| Compound | Symmetry | Case | Theory | Remark | Formation energy [eV] |
|---|---|---|---|---|---|
| BePbZn6S8 | Cm, monoclinic | neutral sulfur vacancy (VS) (site 3 of 8), 32-atom host supercell, chemical potentials taken from the elemental phases | r²SCAN | - | 1.99 |
| Zr5In3 | P6_3/mcm, hexagonal | neutral indium vacancy (VIn), In-rich limit, 32-atom supercell | MS0 | doubtful: it includes the strain energy of another functional's geometry | 3.04 |
| Co2NiAl3 | P3m1, trigonal | neutral nickel vacancy (VNi), 54-atom host supercell, chemical potentials taken from the elemental phases | r²SCAN | doubtful: the cells may differ in a second way, such as a distortion that only some of them made, so their differences needn't come from the stated change | 1.23 |
| Cs2CdNiF6 | Fm-3m, cubic | neutral fluorine vacancy (VF), 30-atom host supercell, chemical potentials taken from the elemental phases | HSE06 | not the ground state; doubtful: it includes the strain energy of another functional's geometry | 5.33 |
| CuInTe2 | Pmn2_1, orthorhombic | neutral copper-on-tellurium antisite defect (CuTe) (next to 3 Cu and 1 In), 32-atom host supercell, chemical potentials taken from the elemental phases | MACE-MPA-0 (machine-learned potential) | doubtful: a label or description may not fit the structure that was computed | 1.76 |
| Ca3Mg3In2 | P-62m, hexagonal | neutral indium vacancy (VIn), 24-atom host supercell, chemical potentials taken from the elemental phases | MS0 | doubtful: it includes the strain energy of another functional's geometry | 1.29 |
| SnSi7C2Ge6 | Imm2, orthorhombic | neutral tin-on-silicon antisite defect (SnSi) (next to 2 C and 2 Ge), 32-atom host supercell, chemical potentials taken from the elemental phases | r²SCAN | - | -0.67 |
| MnSnSb2O8 | Cmmm, orthorhombic | neutral oxygen self-interstitial (O(i)), 24-atom host supercell, chemical potentials taken from the elemental phases | HSE06 | not the ground state; doubtful: it includes the strain energy of another functional's geometry | 2.56 |
| ScPt5Si | P4/mmm, tetragonal | neutral platinum-on-silicon antisite defect (PtSi), 28-atom host supercell, chemical potentials taken from the elemental phases | PBEsol | - | 4.30 |
| ZrPdAs | P6_3/mmc, hexagonal | neutral zirconium vacancy (VZr) (site 2 of 2), 36-atom host supercell, chemical potentials taken from the elemental phases | r²SCAN | doubtful | 2.66 |
| In2Al3PSb4 | Imm2 | neutral Al vacancy (site 2 of 3), 50-atom cell, from the pure elements | MACE-MPA-0 (machine-learned potential) | - | 1.76 |
| Hf6CuZn5 | C2/m, monoclinic | neutral hafnium-on-zinc antisite defect (HfZn) (site 3 of 3), 24-atom host supercell, chemical potentials taken from the elemental phases | r2SCAN+SOC | doubtful: it includes the strain energy of another functional's geometry | 1.57 |
| Y2ZnAl | Fm-3m, cubic | neutral zinc-on-aluminum antisite defect (ZnAl), 32-atom host supercell, chemical potentials taken from the elemental phases | SG4 | doubtful: it includes the strain energy of another functional's geometry | 0.24 |
| SnGe4Se3Te2 | Cm | neutral Sn-on-Te antisite (3-fold site), 30-atom cell, from the pure elements | r²SCAN | - | 1.29 |
| NaBaHgBi | F-43m, cubic | neutral barium self-interstitial (Ba(i)), 32-atom host supercell, chemical potentials taken from the elemental phases | PET-MAD-S 1.6 (machine-learned potential) | - | 0.12 |
| Ra2ZnTeO6 | Fm-3m, cubic | neutral radium vacancy (VRa), 30-atom host supercell, chemical potentials taken from the elemental phases | r²SCAN | - | 9.94 |
| SnPt3S4Se4 | P3m1, trigonal | neutral tin-on-platinum antisite defect (SnPt) (site 2 of 3), 36-atom host supercell, chemical potentials taken from the elemental phases | r2SCAN+rVV10 | doubtful: it includes the strain energy of another functional's geometry | -0.04 |
| AuCu2In | I-4m2, tetragonal | neutral gold vacancy (VAu), 36-atom host supercell, chemical potentials taken from the elemental phases | HSE06 | doubtful: it includes the strain energy of another functional's geometry | 1.13 |
| Ca2MnSnSe4 | P2/m, monoclinic | neutral selenium vacancy (VSe) (next to 3 Ca, 2 Mn and 1 Sn), 32-atom host supercell, chemical potentials taken from the elemental phases | PBEsol | - | 3.37 |
| Pb2Sn4Se5Te | P3m1, trigonal | neutral selenium vacancy (VSe) (site 4 of 5), 36-atom host supercell, chemical potentials taken from the elemental phases | AM05 | doubtful: it includes the strain energy of another functional's geometry | 2.26 |
| Co3CuAl4 | P4/mmm | neutral Co vacancy (site 2 of 2), 32-atom cell, from the pure elements | LAK | doubtful: it includes the strain energy of another functional's geometry | 1.09 |
| Mn3FeNi12 | Cmmm, orthorhombic | neutral nickel vacancy (VNi) (site 3 of 5), 32-atom host supercell, chemical potentials taken from the elemental phases | BEEF-vdW | doubtful: it includes the strain energy of another functional's geometry | 1.68 |
| BaSrMgTaO6 | F-43m | neutral O vacancy, 40-atom cell, from the pure elements | SevenNet-l3i5 (machine-learned potential) | - | -0.33 |
| YScN2 | C2/m, monoclinic | neutral scandium self-interstitial (Sc(i)), 32-atom host supercell, chemical potentials taken from the elemental phases | LAK | doubtful: it includes the strain energy of another functional's geometry | 6.90 |
| Ag3NbSe2Te2 | Cmm2 | neutral Nb-on-Te antisite, 32-atom cell, from the pure elements | PBEsol | - | 5.44 |
| Ga2AlP3 | Cm, monoclinic | neutral aluminum vacancy (VAl) (site 1 of 2), 36-atom host supercell, chemical potentials taken from the elemental phases | r2SCAN+D3(BJ) | doubtful: it includes the strain energy of another functional's geometry | 5.47 |
| Hf2Se3 | R-3, rhombohedral | neutral hydrogen interstitial (H(i)), Se-rich limit, 30-atom supercell | r2SCAN-L | doubtful: it includes the strain energy of another functional's geometry | 0.19 |
| Mo2NiAl9 | P1 | neutral Al vacancy (site 5 of 5), 36-atom cell, from the pure elements | PBEsol | - | 2.21 |
| Pd2CuSn | P4/mmm, tetragonal | neutral tin vacancy (VSn), 32-atom host supercell, chemical potentials taken from the elemental phases | r²SCAN | - | 1.53 |
| Ge2Si | I4_1/amd, tetragonal | neutral germanium vacancy (VGe), Ge-rich limit, 30-atom supercell | PET-OMAD-S (machine-learned potential) | - | 2.73 |
| V3Mo4 | R-3, rhombohedral | neutral vanadium vacancy (Vac(V)), Mo-rich limit, 28-atom supercell | SG4 | doubtful: it includes the strain energy of another functional's geometry | 3.69 |
| WAlN2 | P3m1, trigonal | neutral tungsten-on-aluminum antisite defect (WAl) (site 1 of 2), 32-atom host supercell, chemical potentials taken from the elemental phases | PBEsol | - | 2.47 |